Compound & Symmetry & Case & Functional & Result \\
\hline
CdPbSeTe & P3m1 & - & HSE06+D3(BJ) & theoretical smallest direct gap 2.142 eV \\
O$_6$Si$_2$Sn & C2 & +2% strain applied along the [001] axis & PBEsol & volume 14.3 Å³/atom \\